Calculated properties

According to GGA-PBEsol, K$_{2}$HgSnSe$_{4}$ (I-42m, no. 121) has a calculated minimum direct band gap of 1.528 eV.

At the CAM-B3LYP level, K$_{2}$CdPb (Cmcm, no. 63) (remark: doubtful) shows a calculated minimum direct band gap of 2.270 eV.

Measurements on WO3 (P21/c) at ambient pressure find a smallest direct gap of 3.5 eV (direct optical gap, photoelectrochemical). At the MN12-SX level, WO3 (Pm-3m) (at 5 GPa) shows a calculated minimum direct band gap of 3.201 eV.

At the HSEsol level, SrLa$_{2}$S$_{2}$F$_{4}$ (I4/mmm, no. 139) shows a calculated minimum direct band gap of 2.566 eV.

According to GGA-PBEsol, Ga4PAsSb2 (Amm2) (at 1 GPa) (remark: doubtful: the gap is so narrow that the bands may be crossed or inverted) has a calculated minimum direct band gap of 0.017 eV.

According to AK13, Ba$_{5}$SnS$_{6}$ (C2/m, no. 12) (+3% biaxial strain in the (100) plane) has a calculated minimum direct band gap of 3.452 eV.

At the HSE level, Ag$_{6}$TeO$_{6}$ (R-3, no. 148) shows a calculated minimum direct band gap of 1.817 eV.

According to HSE, CsLiTeBr4Cl2 (C2) has a calculated minimum direct band gap of 3.487 eV.

At the DD-RSH-CAM level, RbMgNaTe$_{2}$ (I-4m2, no. 119) shows a calculated minimum direct band gap of 3.123 eV.

At the HSE level, Li2Al2SiS6 (Cc) (on the lattice of Li2Ga2SiS6) shows a calculated minimum direct band gap of 4.029 eV and a hole effective mass (harmonic mean over directions) of 0.962 m_e.

According to GGA-PBEsol, HfSiO$_{4}$ (P-4m2, no. 115) has a calculated minimum direct band gap of 2.325 eV.

According to rev-vdW-DF2, Te$_{2}$O$_{3}$F$_{2}$ (P-1, no. 2) (+2.4% uniaxial strain along [100]) has a calculated minimum direct band gap of 3.240 eV.

According to GW (G0W0@PBE), KMgF$_{3}$ (Pm-3m, no. 221) (on the lattice of KCdF3) has a calculated minimum direct band gap of 9.684 eV.

At the GW (G0W0@PBEsol) level, MgZn5S6 (C222) shows a calculated minimum direct band gap of 3.421 eV and a median photon energy of the optical transitions of 7.479 eV.

At the HSE level, BeZn$_{3}$SeTe$_{3}$ (Amm2, no. 38) shows a calculated minimum direct band gap of 2.082 eV and a hole effective mass (harmonic mean over directions) of 0.279 m_e.

At the mBJ level, hexagonal WSi2 (P6222) (+1.6% uniaxial strain along [1-100], other dimensions held) (remark: doubtful: the gap is so narrow that the bands may be crossed or inverted) shows a calculated minimum direct band gap of 0.612 eV.

According to optB86b-vdW, ordered In$_{0.875}$Ga$_{0.125}$Se$_{0.625}$S$_{0.375}$ (P3m1, no. 156) (at 1.5 GPa) has a calculated minimum direct band gap of 0.386 eV.

According to HSE06+D3(BJ), ordered Hf$_{0.5}$Ti$_{0.5}$SSe (P2/m, no. 10) (on the lattice of HfZrS2Se2) has a calculated minimum direct band gap of 1.123 eV.

At the sX-LDA level, HfZr$_{2}$S$_{3}$Se$_{3}$ (R3, no. 146) shows a calculated minimum direct band gap of 1.714 eV.

At the mBJ level, Sr3GeO (Pnma) shows a calculated minimum direct band gap of 0.766 eV.

According to GGA-PBEsol, BiCs<sub>2</sub>I<sub>6</sub>In (Fm-3m, cubic) (biaxially strained by +1.5% in the (111) plane) (remark: doubtful: the gap is so narrow that the bands may be crossed or inverted) has a calculated minimum direct band gap of 0.135 eV.

At the HSE level, Cd$_{2}$Hg$_{4}$S$_{3}$Se$_{3}$ (P3m1, no. 156) (+1.2% biaxial strain in the (0001) plane) shows a calculated minimum direct band gap of 0.376 eV.

At the QSGW level, TiSiO$_{4}$ (Cmmm, no. 65) shows a calculated minimum direct band gap of 3.961 eV.

At the PBE0 level, Li$_{2}$YScS$_{4}$ (P2/m, no. 10) (on the lattice of Li2YScSe4) shows a calculated minimum direct band gap of 3.732 eV.

According to DD-RSH-CAM, C$_{18}$H$_{4}$Cl$_{4}$As$_{4}$S$_{4}$ (P-1, no. 2) (remark: doubtful: the cells may differ in a second way, such as a distortion that only some of them made, so their differences needn't come from the stated change) has a calculated minimum direct band gap of 2.447 eV.

According to GW (G0W0@r²SCAN), Mg$_{4}$CdHgTe$_{6}$ (P1, no. 1) has a calculated minimum direct band gap of 2.698 eV.

According to RS-DDH, Si3TeO8 (C2) has a calculated minimum direct band gap of 7.018 eV.

According to PBEsol+SOC, Cs2AlH5 (P4/mmm) has a calculated minimum direct band gap of 2.662 eV.

At the GLLB-SC level, Al$_{7}$P$_{6}$Sb (Cm, no. 8) shows a calculated minimum direct band gap of 1.272 eV.

At the HSE level, Pb8S5SeTe2 (P2/m) (+3% uniaxial strain along [001]) shows a calculated minimum direct band gap of 0.628 eV, an energy relative to the unstrained structure of 3.785 meV atom⁻¹ and an axial stress under uniaxial loading (tensile positive) of 1.622 GPa.

According to GW (G0W0@HSE06), ordered W$_{0.75}$Mo$_{0.25}$O$_{3}$ (I4mm, no. 107) (at 6 GPa) has a calculated minimum direct band gap of 1.462 eV.

At the HSE level, Y$_{3}$TaO$_{7}$ (Cmcm, no. 63) shows a calculated minimum direct band gap of 5.261 eV.